First-principles data

When D022 Ni$_3$Ta [I4/mmm] ((001) biaxial strain, ε = -3.6%) is calculated with HISS, the N(E) within ~0.2 eV of E$_F$ is 0.224 states/eV per atom, the average Fermi velocity is 6.971 10⁵ m/s, the elastic strain energy is 42.70 meV per atom and the mean in-plane normal stress in the tension-positive convention is -17.51 GPa.
When SrCu2Cd [R-3m] is calculated with SCAN, the N(E) within ~0.2 eV of E$_F$ is 0.398 states/eV per atom and the average Fermi velocity is 8.022 10⁵ m/s.
When ZrSc$_3$ [Pm$\bar{3}$m] is calculated with DFT-PBEsol, the N(E) within ~0.2 eV of E$_F$ is 1.489 states/eV per atom, the ħω_p (directional average) is 2.975 eV and the mean ρ$_0$ × λ over crystal directions is 13.43 10⁻¹⁶ Ω m².
When HfPdAgIn [F-43m] is calculated with DFT (LDA), the N(E) within ~0.2 eV of E$_F$ is 0.392 states/eV per atom and the average Fermi velocity is 5.521 10⁵ m/s.
We ran DFT (LDA) on Hf2PS2 [R-3m] and found that its N(E) within ~0.2 eV of E$_F$ is 0.312 states/eV per atom.
When PtTiSe$_4$ [P$\bar{3}$m1] is calculated with optB88-vdW, the N(E) within ~0.2 eV of E$_F$ is 0.291 states/eV per atom.
When MgSc2Pd3 [P4/mmm] is calculated with AM05 (remark: doubtful), the N(E) within ~0.2 eV of E$_F$ is 0.490 states/eV per atom.
When Au$_2$MgCa [P4/mmm] is calculated with DFT (LDA), the N(E) within ~0.2 eV of E$_F$ is 0.405 states/eV per atom and the average Fermi velocity is 7.972 10⁵ m/s.
When Au$_2$Nb$_3$ [I4/mmm] (biaxially strained by +2.4% in the (001) plane, cell otherwise fixed) is calculated with DFT-HSE06, the N(E) within ~0.2 eV of E$_F$ is 0.528 states/eV per atom, the elastic strain energy is 25.60 meV per atom and the mean in-plane normal stress in the tension-positive convention is 9.181 GPa.
When Ta$_3$ZrC$_4$ [Pm$\bar{3}$m] is calculated with OFR2, the N(E) within ~0.2 eV of E$_F$ is 0.293 states/eV per atom.
When NbCaP$_2$ [R$\bar{3}$m] is calculated with r²SCAN+SOC, the N(E) within ~0.2 eV of E$_F$ is 0.553 states/eV per atom and the average Fermi velocity is 3.912 10⁵ m/s.
When ZnCo$_2$Nb [Fm$\bar{3}$m] is calculated with r²SCAN+SOC, the N(E) within ~0.2 eV of E$_F$ is 0.471 states/eV per atom, the maximum atom-resolved spin moment is 0.787 Bohr magnetons and the largest absolute orbital contribution to an atom's magnetic moment is 0.017 Bohr magnetons.